[r2SCAN+rVV10] tetragonal Ga1 P4 Sr4 [P4_2/nmc, no. 137]: real part of the dielectric constant at a wavelength of 633 nm = 7.3, Im(ε) at 633 nm = 2.3
[r2SCAN+rVV10] monoclinic C3H4N2OS [P2_1/c, no. 14]: average net Bader charge per C atom = 0.82 e, average net Bader charge per H atom = 0.31 e, average net Bader charge per O atom = -1.25 e, average net Bader charge per N atom = -1.33 e, average net Bader charge per S atom = 0.20 e
[r2SCAN shifted to the HSE06 gap] rhombohedral Cl3 H6 O6 Rb3 Te1 [R-3c, no. 167]: refractive index at 589 nm (E ⊥ c) = 1.60, refractive index along the c axis at 589 nm = 1.58
[DFT (r2SCAN)] tetragonal Au3 Ni1 [P4/mmm, no. 123]: enthalpy of formation = 0.05 eV/atom
[DFT (r2SCAN)] orthorhombic Cu2 Ga3 Zr1 [Cmmm, no. 65]: intraband plasma frequency = 5.58 eV, √⟨v_F²⟩ = 7.55 ×10⁵ m/s, ρλ = 12.8 ×10⁻¹⁶ Ω m², minimum plasma frequency = 3.87 eV, max. plasma freq. = 7.05 eV, ρλ product along the best axis = 7.78 ×10⁻¹⁶ Ω m²
[r2SCAN shifted to the HSE06 gap] triclinic Ag2 F8 Ge1 K1 [P-1, no. 2]: RI (long-wavelength limit) = 1.88, electronic contribution to the dielectric constant = 3.53, double refraction at long wavelengths = 0.860, birefringence at 589 nm = 0.907, direct absorption edge (α = 1 μm⁻¹) = 1.39 eV, calculated energy difference ΔE (absorption onset minus band gap) = 0.00 eV
[r2SCAN + SOC] orthorhombic Fr1 La1 Se3 Zn1 [Cmcm, no. 63]: valence-band spin-splitting energy = 0.00 meV, valence-band spin-splitting strength α_v = 0.00 eV Å, spin splitting of the conduction band = 0.00 meV, spin-splitting coefficient α for conduction electrons = 0.00 eV Å
[r2SCAN+U shifted to the HSE06 gap] triclinic Mg1 Mn4 O22 Si8 [P1, no. 1]: calculated energy difference ΔE (absorption onset minus band gap) = 0.00 eV, direct absorption edge (α = 10 μm⁻¹) = 1.99 eV, linear absorption coefficient (direct transitions, 589 nm) = 12 per μm, ideal solar cell efficiency for a 0.5 μm thick absorber with direct absorption only = 15.9 %
[r2SCAN+rVV10 shifted to the HSE06 gap] orthorhombic Al1 Sb1 Sr2 Te5 [Cmc2_1, no. 36]: refractive index along the a axis at 589 nm = 5.27, refractive index along the b axis at 589 nm = 3.93, refractive index along the c axis at 589 nm = 4.24
[DFT (r2SCAN)] orthorhombic Cu2 P1 Pd2 [Ccc2, no. 37]: bare intraband plasma frequency ħω_p = 3.30 eV, lowest principal unscreened plasma frequency = 2.31 eV, energy of the lowest plasmon mode = 16.83 eV, solar-weighted absorptance of an optically thick sample = 48 %, luminous transmittance T_lum for a 10 nm thin film = 25 %, hyperbolic window width = 0.00 eV
[DFT (r2SCAN)] rhombohedral Co3 Hf2 Sc2 [R-3m, no. 166]: first-neighbor distance r(Hf–Co) = 2.60 Å, first-neighbor distance r(Sc–Co) = 2.70 Å
[DFT (r2SCAN)] rhombohedral Ni1 Si2 Sr1 [R-3m, no. 166]: average net Bader charge per Sr atom = 1.31 e, average net Bader charge per Ni atom = -0.73 e, average net Bader charge per Si atom = -0.29 e
[r2SCAN+rVV10] triclinic C10H18BF3NO3PS [P-1, no. 2]: m_e* (DOS) = 9.7 m₀, N_c at 300 K = 7.6e+20 per cm³, ΔE to next CB = 0.01 eV, density-of-states mass m_d* for holes = 16 m₀, valence-band effective DOS at 300 K = 1.6e+21 per cm³, energy separation ΔE to the next valence band = 0.41 eV
[DFT (r2SCAN)] monoclinic Al6 Ga1 Ti2 [C2/m, no. 12]: intraband plasma frequency = 3.70 eV, √⟨v_F²⟩ = 4.92 ×10⁵ m/s, ρλ = 18.8 ×10⁻¹⁶ Ω m², minimum plasma frequency = 2.64 eV, max. plasma freq. = 4.60 eV, ρλ product along the best axis = 12.5 ×10⁻¹⁶ Ω m²
[r2SCAN+rVV10 shifted to the HSE06 gap] orthorhombic C4H9Br2NO2 [P2_12_12_1, no. 19]: RI (long-wavelength limit) = 1.63, electronic contribution to the dielectric constant = 2.65, RI at 589 nm = 1.65, double refraction at long wavelengths = 0.033, birefringence at 589 nm = 0.035, ν_d = 47
[r2SCAN+U] triclinic F9 Fe2 Ra2 Rb1 [P1, no. 1]: average net Bader charge per Rb atom = 0.90 e, average net Bader charge per Ra atom = 1.76 e, average net Bader charge per Fe atom = 1.57 e, average net Bader charge per F atom = -0.84 e